{"compound": "tetragonal Co2Fe3Mn3", "space_group": "No. 115", "system": "vanadium on the manganese site (next to 4 Fe and 4 Mn), 1 in 12", "method": "PBEsol", "remark": "doubtful", "substitutional energy [eV]": -0.77}
{"compound": "RuCoNiAl", "space_group": "F-43m", "method": "PBE", "total magnetic moment per atom [Bohr magnetons per atom]": 0.48}
{"compound": "Sn2PtSSe5", "space_group": "Cm", "method": "PBE", "remark": "doubtful", "effective mass of electrons [m_e]": 0.47}
{"compound": "monoclinic Al2GaIn2P5", "space_group": "No. 8", "method": "PBEsol", "volume per atom [Å³/atom]": 22.3}